According to r2SCAN molecular dynamics, a recoil event initiated on the nitrogen sublattice of BN (hexagonal BN structure, bonded to 3 B, 192-atom cell at 0 K, at r2SCAN+rVV10's lattice, kicked about 3° off [-1010], 3° from pointing at a bonded neighbour, on a line that passes 0.1 Å from the B atom 1.4 Å ahead) (remark: not checked against measurements; from the kinematics of one head-on collision with a free atom) has an E_min of H ions to transfer Ed (any surviving defect) of 339 eV, an E_min of He ions to transfer Ed (any surviving defect) of 123 eV, an E_min of B ions to transfer Ed (any surviving defect) of 86.2 eV, an E_min of F ions to transfer Ed (any surviving defect) of 86.8 eV, an E_min of Ar ions to transfer Ed (any surviving defect) of 110 eV and an E_min of As ions to transfer Ed (any surviving defect) of 160 eV.
According to r2SCAN molecular dynamics, a recoiling N atom in GaN (P63mc) (wurtzite structure, bonded to 4 Ga, 192-atom cell at 0 K, kicked about 3° off [10-10], 59° from pointing at a bonded neighbour, on a line that passes 0.5 Å from the Ga atom 3.7 Å ahead) (remark: not checked against measurements; from the kinematics of one head-on collision with a free atom) has an E_min of H ions to transfer Ed (any surviving defect) of 78.6 eV, an E_min of He ions to transfer Ed (any surviving defect) of 28.5 eV, an E_min of B ions to transfer Ed (any surviving defect) of 20.0 eV, an E_min of F ions to transfer Ed (any surviving defect) of 20.2 eV, an E_min of Ar ions to transfer Ed (any surviving defect) of 25.6 eV and an E_min of As ions to transfer Ed (any surviving defect) of 37.1 eV.
At the r2SCAN molecular dynamics level, a recoil event initiated on the phosphorus sublattice of cubic gallium phosphide (GaP) (F-43m) ([1 0.08 0.09] recoil in a 144-atom cell at 0 K, 4-fold Ga coordination, launched 55° from the vector to a bonded neighbour, initial line of flight passing 1.4 Å from the Ga atom 4.3 Å ahead) (remark: not checked against measurements; from the kinematics of one head-on collision with a free atom) shows an E_min of H ions to transfer Ed (any surviving defect) of 123 eV, an E_min of He ions to transfer Ed (any surviving defect) of 37.0 eV, an E_min of B ions to transfer Ed (any surviving defect) of 19.6 eV, an E_min of F ions to transfer Ed (any surviving defect) of 15.9 eV, an E_min of Ar ions to transfer Ed (any surviving defect) of 15.2 eV and an E_min of As ions to transfer Ed (any surviving defect) of 18.1 eV.
At the r2SCAN molecular dynamics level, a recoil event initiated on the indium sublattice of cubic indium phosphide (InP) (F-43m) (PKA bonded to 4 P, 144-atom supercell, 0 K, recoil along [0.34 0.92 -1], 49° from the direction to a bonded neighbor, impact parameter 1.0 Å relative to the In atom 4.0 Å ahead) (remark: not checked against measurements; from the kinematics of one head-on collision with a free atom) shows an E_min of H ions to transfer Ed (any surviving defect) of 397 eV, an E_min of He ions to transfer Ed (any surviving defect) of 105 eV, an E_min of B ions to transfer Ed (any surviving defect) of 43.6 eV, an E_min of F ions to transfer Ed (any surviving defect) of 28.1 eV, an E_min of Ar ions to transfer Ed (any surviving defect) of 17.9 eV and an E_min of As ions to transfer Ed (any surviving defect) of 14.3 eV.
According to r2SCAN molecular dynamics, a recoil event initiated on the oxygen sublattice of indium gallium zinc oxide (InGaZnO4) (layered, Ga/Zn ordered, cell edges b < a < c, bound to 1 Ga and 3 In, 182 atoms in the cell, 0 K, PKA direction some 3° off [-100] (28° from the nearest bond direction), aimed 1.1 Å wide of the In atom 2.0 Å ahead) (remark: this method missed its lab check in oxides; may be off, as a trajectory didn't conserve energy well; may depend on the k-points and the cell's size; from the kinematics of one head-on collision with a free atom) has an E_min of H ions to transfer Ed (any surviving defect) of 96.8 eV, an E_min of He ions to transfer Ed (any surviving defect) of 33.7 eV, an E_min of B ions to transfer Ed (any surviving defect) of 22.4 eV, an E_min of F ions to transfer Ed (any surviving defect) of 21.8 eV, an E_min of Ar ions to transfer Ed (any surviving defect) of 26.4 eV and an E_min of As ions to transfer Ed (any surviving defect) of 37.2 eV.